ordered Sc0.6Ga0.4N (R-3m) by LDA => volume per atom 10 Å³/atom
ordered Ge1.5Si1.5C (R3m), point defect Si_Ge^× (next to 4 Si), simulation box of 32 atoms by GFN1-xTB (tight binding) => average DOS within approximately ±0.4 eV of the Fermi level 0.184 states/eV per atom
PtFe3, (111) film, ≈9 Å thick, Fe → Ni substitution at the outermost Fe sites by PW91 => total magnetic moment per atom 1.5 Bohr magnetons per atom
Bi2O2Se (I4/mmm), (101)-oriented surface, 7.3-Å-thick slab by PBE => ionization potential (IP) 4.6 eV [experiment: Bi2O2Se (I4/mmm): ionisation energy 5.1 eV (n-type, valence band level)]